DFT results

At the r2SCAN+rVV10//rev-vdW-DF2 level, Si₂H₆* on acac-precovered NiSi(111) (mixed Ni–Si termination, 1.9 acac ligands/nm²) (1.54 nm² cell, acac: acetylacetonate) (remark: the same calculation in rev-vdW-DF2 missed its lab check on clean surfaces) shows an adsorption energy (negative values indicate binding) of -0.45 eV.
At the LAK level, Pd₃Be (space group Cmcm, no. 63) (r²SCAN meta-GGA geometry, axes labelled b, c, a from longest to shortest) shows a ρ₀λ product along a (constant mean free path approximation) of 9.78 ×10⁻¹⁶ Ω m², a (ρ₀λ)_b, constant mean free path of 12.3 ×10⁻¹⁶ Ω m², a (ρ₀λ)_c, constant mean free path of 14.7 ×10⁻¹⁶ Ω m² and a ρλ product (constant mean free path, from the direction-averaged conductivity) of 11.9 ×10⁻¹⁶ Ω m².
According to DFT-LDA, monoclinic (P21/c) ZrO2 with Si on 6.25% of the cation sites, with the dopants filling adjacent cation planes in turn, normal to the polar phase's c axis (stress-free, Zr30Si2O64 cell) has a mean static dielectric constant at fixed strain of 18.5, a lowest principal static dielectric constant at constant strain of 15.8, a middle principal static relative permittivity at fixed strain of 18.7 and a maximum principal value of the clamped static dielectric tensor (constant strain) of 21.1.
According to r2SCAN+rVV10, the point defect Ga_In in ordered In₀.₇₅Al₀.₂₅As (space group P-43m, no. 215) (atomically ordered alloy) has a Q_Bader(Ga), q = 0 of 0.78 e.
At the harmonic transition-state theory on RPBE//rev-vdW-DF2 level, the splitting of CH₃CH* into CH₃* and CH* on the tetragonal WSi₂(112) surface with silicon as the outermost layer (remark: the surface itself rearranges) shows a log10 of the forward rate coefficient in s⁻¹ at 200 °C of -6.1, a log10 of the forward rate coefficient in s⁻¹ at 300 °C of -2.7, a log10 of the forward rate coefficient in s⁻¹ at 400 °C of -0.3 and a log10 of the reverse rate constant in s⁻¹ at 300 °C, per site at unit coverages of -10.9.
According to r²SCAN, an O atom (bonded to 2 In and 2 Ga; 3.62 Å from the defect) at interstitial H (charge -1; as a hydroxyl; nearest metals In at 2.4 Å, In at 2.6 Å, In at 2.7 Å, In at 2.8 Å and Ga at 3.1 Å) in a-In-Ga-O (cation ratio In:Ga = 2:1) (remark: not checked against measurements; a learned potential made the glass; metals trap two of the electrons, and in HSE06 such forms are almost never as stable as charge +1; without the cell's charged background, about 0.2 eV higher per unit of positive charge; with the core hole its sign may differ) has an O 1s XPS binding energy shift (initial-state approximation) referenced to the mean of all O sites in the defect-free film of 0.50 eV and an initial-state O 1s core-level binding energy shift relative to the same atom in the defect-free structure of 0.13 eV.
At the HSE level, the point defect Nᵢ in InGaZnO₄ (space group P2/m, no. 10) (ordered cations, spin moment of 0 μB in the +5 charge state and 1 μB in the +4 charge state) (remark: one charge is never the lowest (negative U); an unsure charge correction) shows a trap level Et − Ev (5+/4+) of 0.27 eV and a trap depth Ec − Et (5+/4+) of 2.75 eV.
At the r2SCAN-D4//ωB97X-D3(BJ) level, the gas-phase ion-pair formation e⁻ + (SiMeCl2)2 → SiMeCl2⁺ + SiMeCl2⁻ + e⁻ (parent molecule: 1,1,2,2-tetrachloro-1,2-dimethyldisilane) (remark: not checked against measurements) shows a thermochemical onset at 0 K of 8.48 eV.
At the r2SCAN+rVV10 level, a freestanding SnO₂ thin film with (100) surfaces and 6 cation layers derived from the orthorhombic α-PbO₂-type structure (Pbcn) (hkl in the 4.7 × 5.7 × 5.2 Å cell setting, 2 HF/30 Å² adsorbed on each face) (remark: not checked against measurements; sensitive to the arrangement of H; the k-mesh can miss a band edge) shows an energy from the valence band maximum to the vacuum level (average of both surfaces) of 8.66 eV, an electron affinity χ (two-surface average) of 6.11 eV and a computed VBM–CBM gap (counting any surface states) of 2.55 eV.
At the PBEsol ΔSCF on r2SCAN+rVV10 geometries level, a surface O atom (bonded to Si, and to Zr of the adsorbate; 0.4 Å below the adsorbate-free surface's top heavy atom) beside the adsorbed product of the step O-Zr(C5H5)(NMe2)2* + H2O → O-Zr(C5H5)(NMe2)(OH)* + HNMe2 (earlier: ZrCp(NMe2)3 binds at O-H and loses NMe2 as HNMe2) on OH-terminated α-cristobalite SiO₂(101) bearing 4.9 single Si–OH groups per square nanometer (surface coverage 0.61 nm⁻²) (remark: its lab check passed, but had no case like this; the product may have lower forms) shows an O 1s BE (vs. E_vac of the adsorbate-free surface, one-point calibration to experiment) of 536.51 eV and an O 1s core-level shift with respect to the substrate line of -1.43 eV.
According to ωB97M-V/SMD//B3LYP-D4 with no outer waters, the aqueous conversion of [Mg(C6H5O7)(H2O)3]⁻ (octahedral, singlet, ligand bound by 1 alcohol OH and 2 carboxyl O, protonated at coordinated alcohol O) to [Mg(C6H5O7)(H2O)4]⁻ (octahedral, singlet, ligand bound by 1 alcohol OH and 1 carboxyl O, protonated at coordinated alcohol O) (balanced by liquid water; ligand, in any protonation state: citrate) (remark: not checked against measurements) has a change in standard Gibbs free energy at 25 °C of 23.1 kJ mol⁻¹.
According to optB88-vdW//rev-vdW-DF2, BHCl₂_ads on nickel (111) (remark: the same calculation in rev-vdW-DF2 missed its lab check on binding energies) has a ΔG of adsorption at 200 °C and a pressure of 10 Pa, harmonic adsorbate model of -0.17 eV, a ΔG of adsorption at 300 °C and a pressure of 10 Pa, harmonic adsorbate model of 0.09 eV and a ΔG of adsorption at 400 °C and a pressure of 10 Pa, harmonic adsorbate model of 0.34 eV.
According to HSE06-D3(BJ)//r2SCAN+rVV10, the ligand transfer F* + AlCl(CH3)2 → CH3* + AlFCl(CH3), which hands CH3 to a top Al atom (originally bonded to 2 O and 2 F) on amorphous Al₂O₃ with 7.2×10¹⁴ F atoms/cm² (A = 1.11 nm² per surface cell) (remark: r2SCAN+rVV10 missed its lab check on barriers; a higher saddle may lie on the way; one patch of a glass that a learned potential made; the surface is metastable, as it has a lower form) has an activation energy from the adsorbed state of 1.08 eV, an energy of the transition state relative to the isolated reactants of -0.95 eV, a reverse activation energy from the adsorbed products of 0.53 eV and an effective activation energy Ea,eff (largest uphill climb from any state to a later one, desorption included) of 1.89 eV.
According to HISS, nitrogen incorporated in place of oxygen in an amorphous oxide of In, Ga and Zn in the atomic ratio 1:2:1 (site: O, original neighbors: Ga 1.84 Å, Ga 1.93 Å, In 2.10 Å, Zn 2.30 Å, Fermi level: CBM, reference states: ½N₂ and ½O₂) (remark: a learned potential made the glass; not checked against measurements, and a related check on crystals missed; one site in one model) has an E_f (q = +1) of 5.60 eV and an E_f (q = -1) of 2.70 eV.
At the CCSD(T)//ωB97X-D3(BJ) level, the GaH₂(NH₃) + H⁻ channel of DEA to gaseous GaH₃(NH₃) (remark: not checked against measurements) shows a thermochemical onset at 0 K of 2.85 eV.
At the GGA-PBEsol level, a single Ru adatom on Cu(111) with both in-plane lattice constants reduced by 1.5% (remark: not checked against measurements) shows a surface migration energy by the hopping mechanism, easiest direction of 0.015 eV.